Computed values

1. InGaZnO₄ (amorphous, low density, 5.24 g/cm³), O atom (bonded to 2 In and 2 Zn; 2.89 Å from the defect) at interstitial H (charge -1; as H on metal; nearest metals Zn at 1.8 Å, In at 1.9 Å, Zn at 2.7 Å, Ga at 2.7 Å and In at 2.8 Å): r2SCAN meta-GGA (remark: such values missed their lab check; a learned potential made the glass; usually not the lowest form at this charge; includes a lasting rearrangement of the glass) NQCC C_Q for ¹⁷O 2.25 MHz, EFG asymmetry parameter η 0.51
2. amorphous multicomponent oxide with In, Ga and Zn cations in a mole ratio of 2:1:1, O atom (bonded to 1 Ga and 3 Zn; 3.33 Å from the defect) at an O vacancy holding two H (charge +2; as one H on metal and a hydroxyl; the missing O was bonded to 2 Ga and 1 Zn; nearest metals Ga at 1.8 Å, Ga at 1.9 Å, Zn at 2.1 Å, Ga at 2.5 Å and Ga at 3.7 Å): r2SCAN meta-GGA (remark: such values missed their lab check; a learned potential made the glass) NQCC C_Q for ¹⁷O 2.63 MHz, EFG asymmetry parameter η 0.64